- alpha-aluminum oxide, Y substituting for Al paired with Zr substituting for Al (Y_Al–Zr_Al), charge -1, spin 1, about C1 symmetry, nucleus: O with 2 Al at 1.73 to 1.81 Å, 1 Y at 2.10 Å and 1 Zr at 2.14 Å, 2.14 Å from the atom with the most spin: PBEsol on HSE06 geometries a_iso(¹⁷O) 3.52 MHz, ¹⁷O anisotropic HFCC A_aniso (A∥ = A_iso + 2A_aniso) 1.36 MHz, ¹⁷O quadrupole coupling constant -2.43 MHz, site spin magnetisation (Voronoi-cell integration) 0.086 electrons